Simulation summary

Crystal  Symmetry  Theory  Remark  Energy of mixing ΔE_mix (reference states: AlB₃N₂P₂ and AlB₃N₂As₂, both in space group Imm2) [meV per atom]
monoclinic AlB₃N₂AsP  Cm, monoclinic  PET-OMat-S (machine-learned potential)  doubtful: the cell and its end members may not have kept one structure  5.773